{"compound": "clean (111) surface of copper", "system": "Ta atom (bonded to 5 Cl, and to 2 Cu of the surface) of intact adsorbed TaCl5, coverage 1.14 per nm²", "method": "r2SCAN+rVV10", "shortest Ta–Cl bond length [Å]": 2.33, "maximum bond distance r_max(Ta–Cl) [Å]": 2.45, "minimum Ta–Cu bond distance to the substrate [Å]": 2.55, "longest Ta–Cu(surf) bond length [Å]": 2.97, "vertical distance above the highest heavy atom of the adsorbate-free surface [Å]": 2.3}
{"compound": "non-crystalline Al2O3 carrying 7.2 OH per nm² of surface", "system": "Ta atom (bonded to 5 Cl, and to O of the surface) of intact adsorbed TaCl5, coverage 0.90 per nm²", "method": "r2SCAN+rVV10", "remark": "one small patch, and a learned potential made the glass; the surface is metastable, as it has a lower form; a bond of the surface opens", "shortest Ta–Cl bond length [Å]": 2.28, "maximum bond distance r_max(Ta–Cl) [Å]": 2.54, "tantalum–oxygen bond distance to the surface [Å]": 1.84, "vertical distance above the highest heavy atom of the adsorbate-free surface [Å]": 1.1}
{"compound": "clean (111) surface of rhodium", "system": "Ta atom (bonded to 5 Cl, and to 3 Rh of the surface) of intact adsorbed TaCl5, coverage 1.01 per nm²", "method": "r2SCAN+rVV10", "shortest Ta–Cl bond length [Å]": 2.36, "maximum bond distance r_max(Ta–Cl) [Å]": 2.60, "minimum Ta–Rh bond distance to the substrate [Å]": 2.45, "longest Ta–Rh(surf) bond length [Å]": 2.82, "vertical distance above the highest heavy atom of the adsorbate-free surface [Å]": 2.2}